Calculated properties

Q: What does MS1 give for the neutral boron vacancy (site 1 of 2) in Ga2BP3 (space group #156) (48 atoms per supercell, pure elements as reference) (remark: doubtful: it includes the strain energy of another functional's geometry)?
A: The formation energy is 2.33 eV.